DFT results

Task: estimate the harmonic transition-state theory on r2SCAN+rVV10//rev-vdW-DF2 result for the reaction SiH2Cl2* → SiH2Cl* + Cl* on Ni-terminated δ-Ni2Si(100) (axes b < a < c) precovered with 5.7 Cl per nm² (surface cell area 1.05 nm²) (remark: the same calculation in rev-vdW-DF2 missed its lab check on clean surfaces' barriers; the barrier may be too high, as the path starts above the reactants' lowest state).
Answer: log10 of the reverse rate coefficient in s⁻¹ per surface site at 300 °C, for unit coverages of the reacting species 3.3 and common logarithm of the reaction probability per surface collision from the gas phase at 300 °C, layer blocking not included 0.0